First-principles data

| Formula | Symmetry | System | Method | Remark | net spin moment [μB per atom] |
|---|---|---|---|---|---|
| monoclinic CaIrO4 | P2_1/c | (0 1 0) surface, 5.1 Å slab | DFT (PBEsol) | - | 0.16 |
| trigonal LaRuSbO6 | P312 | - | r2SCAN meta-GGA | - | 0.22 |
| monoclinic EuGa | C2/m | (0 0 1) surface, 15.7 Å slab | HISS | - | 3.60 |
| CaIrP | - | (100)-oriented film, thickness ≈ 8 Å, indices referred to the ordered cell, Sr substituted for the outermost Ca | HSE06 hybrid DFT | - | 0.00 |
| hexagonal FeCo7 | P-6m2 | (11-20) surface, 6.1 Å slab | DFT-LDA | - | 1.87 |
| Cs2RuCl4Br2 | I4/mmm | - | PBEsol+SOC | - | 0.22 |
| rhombohedral Mn3N2 | R-3c | (0001) surface, 9.1 Å slab | r²SCAN+rVV10 | - | 1.67 |
| orthorhombic Rh3Ni | Pmmm | (1 1 0) surface, 4.3 Å slab | HSEsol | doubtful | 1.28 |
| Cs2NaCrF6 | Fm-3m | (110) surface, 12.2 Å film | r²SCAN+rVV10 | - | 0.30 |
| FeCo2Pt | - | (100)-oriented film, roughly 7 Å in thickness, outermost Fe sites occupied by Ru | v2-sregTM | - | 1.55 |
| FePt3 | P63/mmc | (0001) surface, 8.9 Å film | HSE06 hybrid DFT | - | 1.24 |
| orthorhombic Ti2CrCN2 | Immm | - | HISS | - | 0.42 |
| double perovskite Sr2IrCuO6 | - | (1 0 0) surface, 8.0 Å slab | DFT (PBEsol) | not the ground state | 0.24 |
| tetragonal FePd2Zn | P4/mmm | (1 1 0) surface, 3.9 Å slab | WC | - | 0.84 |
| tetragonal Ti3Pd2 | P4/mmm | - | rMS-RPBEl | - | 0.20 |
| tetragonal Zr5Fe4Co | P4/mmm | (1 1 0) surface, 4.4 Å slab | HSE06 hybrid DFT | - | 0.54 |